Crystal  System  Theory  Result
gaseous Ge(NMe2)3  -  PBE0-D3(BJ)  Ge-N internuclear separation (center-ligand) 1.858 Å; q_IAO of the central Ge 0.80 e; Bader charge of the central Ge atom 1.46 e
first transition state in the aqueous cleavage of the Ge-N bond of Ge(OH)3-NH2 (a cluster model of the oxidised surface of a nitride of Ge) by H3PO4  3 further explicit waters, etchant at 1 mol/L, associative path; at this point: Ge-O forms  B3LYP-D4/C-PCM  Ge(central)–N(leaving) bond length 1.940 Å; magnitude of the imaginary vibrational frequency 59 cm^-1; length of the forming Ge–O bond 2.948 Å; forming bond–leaving group bond angle 163 deg
second transition state in the aqueous cleavage of the Ge-N bond of Ge(OH)3-NH2 (a cluster model of the oxidised surface of a nitride of Ge) by water  3 further explicit waters, in pure water, associative path; at this point: Ge-N breaks  B3LYP-D4/C-PCM  Ge(central)–N(leaving) bond length 2.935 Å; magnitude of the imaginary vibrational frequency 94 cm^-1
gaseous GeN  name: germanium mononitride  ωB97X-D3(BJ)  interatomic distance d(Ge-N) 1.728 Å
first transition state in the aqueous cleavage of the Ge-N bond of Ge(OH)3-NHGe(OH)3 (a cluster model of the oxidised surface of a nitride of Ge) by HCl  3 further explicit waters, etchant at 1 mol/L, its parts already together, associative path; at this point: Ge-Cl forms  B3LYP-D4/C-PCM  Ge(central)–N(leaving) bond length 1.926 Å; magnitude of the imaginary vibrational frequency 78 cm^-1; length of the forming Ge–Cl bond 2.800 Å; forming bond–leaving group bond angle 81 deg
third intermediate in the aqueous cleavage of the Ge-N bond of Ge(OH)3-NHGe(OH)3 (a cluster model of the oxidised surface of a nitride of Ge) by OH⁻  3 further explicit waters, etchant at 1 mol/L, associative path; at this point: adduct  B3LYP-D4/C-PCM  Ge(central)–N(leaving) bond length 2.246 Å
gaseous Ge(hmds)  name: (bis(trimethylsilyl)amido)germanium  ωB97X-D3(BJ)  interatomic distance d(Ge-N) 1.835 Å
second transition state in the aqueous cleavage of the Ge-N bond of Ge(OH)3-NH2 (a cluster model of the oxidised surface of a nitride of Ge) by HF with H3O⁺  3 further explicit waters, etchant at 1 mol/L, its parts already together, associative path; at this point: Ge-N breaks  B3LYP-D4/C-PCM  Ge(central)–N(leaving) bond length 2.925 Å; magnitude of the imaginary vibrational frequency 160 cm^-1